Computed values

Task: estimate the r2SCAN meta-GGA result for rhombohedral yttrium hafnium nitride (YHf3N4) (R-3m).
Answer: mass per unit volume 11.57 g cm⁻³, ΔE vs. competing phases 26 meV/atom, cohesive energy of the solid 7.22 eV per atom and DOS(E_F) 0.27 per eV per atom

Q: What does AMSET (on r2SCAN's bands) give for tetragonal MgSrBaTeO6 (P4/nmm) (wavelength: 213, thickness: 1200, diameter: 40, bias: 3, gap: HSE06, bands: semilocal)?
A: The μ_n (photodiode) is 51.3 cm2/V·s and the μ_p in the photodiode is 4.1 cm2/V·s.

Task: estimate the r2SCAN meta-GGA result for orthorhombic calcium nickel silicide (Ca2NiSi) (Pnma).
Answer: heat of formation -0.42 eV per atom

Q: What does HSE06 hybrid DFT give for orthorhombic magnesium zinc telluride (Mg2ZnTe3) (Cmc21)?
A: The computed direct gap E_g^dir is 2.96 eV and the computed fundamental gap including spin–orbit effects is 2.67 eV.

Task: estimate the r2SCAN meta-GGA result for orthorhombic strontium gallium telluride (SrGa2Te4) (Cccm).
Answer: κ_lat along the a axis at 300 K from the phonon Boltzmann equation in r2SCAN 2.34 W/(m·K), r2SCAN lattice thermal conductivity κ_L in the b direction at 300 K from the phonon Boltzmann equation 1.13 W/(m·K), phonon thermal conductivity along the c axis at 300 K from r2SCAN Boltzmann transport calculations 1.16 W/(m·K), r2SCAN BTE mean free path Λ_50 at 50% thermal conductivity accumulation at 300 K 21.0 nm, isotopically pure average lattice thermal conductivity at 300 K (r2SCAN, BTE) 1.57 W/(m·K) and r2SCAN BTE 4ph share of heat-carrying phonon scattering at T = 300 K 9.1 %

Q: What does r2SCAN+rVV10 give for trigonal aluminum vanadium oxide (Al4V2O9) (P-3c1)?
A: The average volume per atom is 9.0 Å^3/atom.

Task: estimate the r2SCAN+rVV10 result for monoclinic ZnAg2Br2Cl2 (C2).
Answer: heat of formation -0.80 eV per atom

Task: estimate the AMSET without the carriers' screening of phonons (r2SCAN's bands fitted to HSE06's, with spin-orbit coupling) result for monoclinic SbAs3Te6 (P21/m).
Answer: fraction of electron scattering due to polar phonons in the pure crystal at 900 K 91 %, AMSET n-type PF_best/PF_worst at 900 K and the optimal doping for the best axis 3.0, AMSET power factor at 900 K and optimal electron doping along the most favourable axis 13.8 μW/(cm K²), electrical conductivity σ calculated with AMSET for 10¹⁹ cm⁻³ electron doping at 900 K 34 S/cm and AMSET-calculated mobility at 900 K for an electron concentration of 10¹⁹ cm⁻³ 18 cm2/V·s

Q: What does Boltzmann equation in r2SCAN+U give for MnGa2O4 (Fd-3m) (temperature: 300)?
A: The mean fractional linewidth ⟨Γ/ω⟩ at T = 300 K from the r2SCAN+U phonon Boltzmann equation is 1.80 % and the relative contribution of phonon coherences to the lattice thermal conductivity at 300 K (BTE, r2SCAN+U) is 4.00 %.

Q: What does r2SCAN meta-GGA give for Y4Ni3Al (Pmm2)?
A: The heat of formation is -0.36 eV per atom.

Task: estimate the r2SCAN meta-GGA result for FePt2 (I41/amd).
Answer: computed bandgap 0.00 eV

Q: What does r2SCAN meta-GGA give for orthorhombic zirconium niobium carbide (ZrNb2C3) (Immm)?
A: The net magnetic moment μ is 0.00 μB per atom.

Q: What does r2SCAN+U give for CaLaCr2O6 (Pmn21)?
A: The highest magnetic moment on any atom is 2.24 Bohr magnetons, the μ_0M_s is 0.00 T and the lowest energy among non-FM spin configurations, referenced to FM is -32 meV per magnetic atom.

Q: What does HSE06 hybrid DFT give for orthorhombic Mg2OS (Pmmn)?
A: The lattice thermal conductivity (LTC) along the highest-LTC direction, HSE06-BTE, 300 K is 11.15 W/(m·K).

Task: estimate the HSE06 hybrid DFT result for defect chalcopyrite Ga2ZnTe4.
Answer: lattice thermal conductivity (LTC) along the highest-LTC direction, HSE06-BTE, 300 K 5.99 W/(m·K)

Q: What does ensemble Monte Carlo (on r2SCAN's valleys corrected by HSE06) give for MgZnO2 (Pna21) (bands: hse06, direction: fastest, kelvin: 300, field: 300, length: 50)?
A: The drift velocity of electrons in an electric field of 300 kV/cm is 1.99 10⁷ cm/s, the mean electron energy ⟨E⟩ (F = 300 kV/cm) is 0.157 eV, the electron v_avg from x = 0 to 50 nm under an applied field of 300 kV/cm is 1.88 10⁷ cm/s and the MC-simulated electron mobility μ_n along the applied field is 310 cm2/V·s.

Task: estimate the r2SCAN meta-GGA result for hexagonal strontium calcium lutetium oxide (SrCa2Lu6O12) (P-6).
Answer: bulk modulus B_0 134 GPa

Task: estimate the r2SCAN meta-GGA result for a (111)-oriented surface of cubic scandium indium nitride (Sc6In2N) (Fm-3m).
Answer: E_vac − E_F 3.90 eV

Task: estimate the phonons alone in r2SCAN, at 300 K result for tetragonal zirconium molybdenum nitride (ZrMoN) (P4/nmm).
Answer: electronic mean free path ℓ at T = 300 K from r²SCAN, with any spin–orbit coupling correction included 7.2 nm and phonon-limited electrical resistivity at 300 K 19.20 uOhm cm

Q: What does r2SCAN+rVV10 give for a (310)-oriented surface of monoclinic tin vanadium oxide (SnV4O12) (C2) (remark: may be polar)?
A: The surface energy per unit area is 0.74 J/m².

Task: estimate the isotropic Eliashberg theory in r2SCAN result for Pr2Cu2Sn3 (Cmcm).
Answer: isotropic Eliashberg T_c (r2SCAN) 0.0 K

Q: What does r2SCAN+U give for CuFeO3 (C2/m)?
A: The average volume per atom is 11.3 Å^3/atom.

Task: estimate the perturbation theory (r2SCAN) result for AgCuCdSiS4 (I-4).
Answer: ε_∞ used in AMSET 6.4

Q: What does r2SCAN meta-GGA give for rhombohedral hafnium oxide (Hf6O) (R-3)?
A: The bulk modulus B_0 is 135 GPa.